formula, space group, system, method, result
rhombohedral K2Sn2O3, R-3m, "(01-15) surface, ending in half a plane of KO over Sn", r2SCAN, outward shift δz of outer O atoms with respect to mid-slab -0.20 angstrom; outward shift δz of outer K atoms with respect to mid-slab 0.05 angstrom
Ca4Nb2O9, #14, "(10-3) face, terminated by O over CaNb2O4", r2SCAN, outward shift δz of outer O atoms with respect to mid-slab 0.18 angstrom
Ca2VO4, #55, "(201) face, terminated by Ca over O", r²SCAN+U, outward shift δz of outer Ca atoms with respect to mid-slab -0.08 angstrom
Ta2MoO6, #12, "(100) face, terminated by Mo over O", r2SCAN, outward shift δz of outer Mo atoms with respect to mid-slab -0.10 angstrom
NiSb2F12, #2, "(011) face, terminated by F over F and F", r²SCAN+U+rVV10, outward shift δz of outer F atoms with respect to mid-slab 1.34 angstrom
Te2SeO7, #31, "(110) face, terminated by O over O and O", r²SCAN+rVV10, outward shift δz of outer O atoms with respect to mid-slab 0.03 angstrom
paraelectric Sn2P2S6, -, "(010) face, terminated by S over S", r2SCAN, outward shift δz of outer S atoms with respect to mid-slab -0.03 angstrom
Fe2Al3, I4/mmm, "(001) surface, ending in Al over Fe", r2SCAN, outward shift δz of outer Al atoms with respect to mid-slab -0.04 angstrom
Nd2Ni2In, #127, "(110) face, terminated by half a layer of In over Nd", r2SCAN, outward shift δz of outer In atoms with respect to mid-slab -0.18 angstrom
C7H8CuIN2O, #2, "(010) face, terminated by H (out of CH) over 2 H, C, H, CO, C, CNH2, C, C (out of CH) and CH", r²SCAN+rVV10, outward shift δz of outer H atoms with respect to mid-slab -0.06 angstrom
MgIr3Si7, #167, "(0001) face, terminated by half a layer of Mg over 3 Si", r2SCAN, outward shift δz of outer Mg atoms with respect to mid-slab -0.35 angstrom
palmierite-type Sr3(PO4)2, -, "(0001) face, terminated by Sr over 3 O", r2SCAN, outward shift δz of outer Sr atoms with respect to mid-slab -0.15 angstrom